{"compound": "AlCaCu2", "space_group": "P63/mmc", "method": "PBEsol", "heat of formation [eV per atom]": -0.24}
{"compound": "GeHfO7SiSn", "space_group": "P1", "method": "r2SCAN", "D_calc [g/cm^3]": 5.874, "average nearest-neighbor distance [Å]": 1.765, "cell parameter a [Å]": 4.751, "b [Å]": 5.593, "c lattice constant [Å]": 5.629, "mean bond length at the Ge site for 4-fold coordination [Å]": 1.752}
{"compound": "MgZn4S2Se3", "space_group": "R3m", "method": "r2SCAN", "volume [Å³/atom]": 22.1}
{"compound": "Ti4SSe7", "space_group": "P3m1", "method": "SOGGA11", "remark": "doubtful: it includes the strain energy of another functional's geometry", "heat of formation [eV per atom]": -1.09}
{"compound": "MgO8P2Sn", "space_group": "C2/m", "method": "r2SCAN", "cell parameter a [Å]": 7.917, "b [Å]": 5.265, "c lattice constant [Å]": 6.558, "D_calc [g/cm^3]": 4.046, "average nearest-neighbor distance [Å]": 1.606, "conventional-cell β [deg]": 91.27}
{"compound": "SrNiSn2Ge", "space_group": "I4mm", "method": "PBEsol", "remark": "without LO-TO splitting", "highest Γ-point phonon frequency [1/cm]": 253}
{"compound": "GaNi2Y2", "space_group": "Immm", "system": "ε_biax = +0.75% in the (001) plane", "method": "r2SCAN", "volume [Å³/atom]": 18.5}
{"compound": "BrF2Rb", "space_group": "P63/mmc", "system": "ε_biax = -2% in the (0001) plane", "method": "AM05", "remark": "without LO-TO splitting", "highest Γ-point phonon frequency [1/cm]": 509}
{"compound": "LaAsO4", "space_group": "I41/a", "system": "at 1.5 GPa", "method": "r2SCAN", "remark": "doubtful: two programs disagree under PBEsol", "mean distance d_avg of the 4 nearest atoms from the As site [Å]": 1.693}
{"compound": "CGe3Si4", "space_group": "P-4m2", "method": "r2SCAN-L", "DOS near E_F (about ±0.2 eV) [states/eV per atom]": 0.032}
{"compound": "fluorite-type Al2Pt", "method": "HSE06", "frequency of the lowest Γ-point optical mode (negative values denote imaginary frequencies) [1/cm]": 235.1}
{"compound": "Ag2F2SeSr2Te", "space_group": "P4mm", "method": "PBE0", "volume [Å³/atom]": 21.6}